Computed values

When a substitutional carbon impurity at the aluminum site complexed with a substitutional gallium impurity at the aluminum site in corundum (Al2O3) (charge 0, spin 1/2, about C1 symmetry, nucleus: O with 1 C at 1.38 Å, 2 Al at 1.95 to 2.15 Å and 1 Ga at 2.23 Å, 1.38 Å from the atom with the most spin) is calculated with HSE06 (remark: this charge is never the stable one), the ¹⁷O A-tensor eigenvalue of smallest magnitude is 0.50 MHz, the ¹⁷O principal hyperfine coupling constant (middle by magnitude) is -2.28 MHz, the largest-magnitude principal value of the ¹⁷O hyperfine tensor is -41.9 MHz and the core correction A1c to the ¹⁷O Fermi-contact hyperfine coupling is 8.19 MHz.

We ran HSE06 on a substitutional tungsten impurity at the hafnium site complexed with interstitial hydrogen in monoclinic HfO2 (charge -1, spin 1, about C1 symmetry, nucleus: O with 1 W at 2.01 Å and 2 Hf at 2.01 to 2.08 Å, 2.01 Å from the atom with the most spin) and found that its ¹⁷O A-tensor eigenvalue of smallest magnitude is -2.38 MHz, its ¹⁷O principal hyperfine coupling constant (middle by magnitude) is -4.62 MHz, its largest-magnitude principal value of the ¹⁷O hyperfine tensor is 5.10 MHz and its core correction A1c to the ¹⁷O Fermi-contact hyperfine coupling is 2.69 MHz.